trigonal GeSnC (space group P3m1); DFT (PBEsol); formation enthalpy 0.6 eV atom⁻¹
tetragonal lead(II) titanate (space group P4mm); DFT (PBE) (remark: doubtful: it includes the strain energy of another functional's geometry); formation enthalpy -2.3 eV atom⁻¹; vs experiment: formation enthalpy -286.5 kcal/mol, or -2.485 eV/atom (distorted CaTiO3 type, 298 K)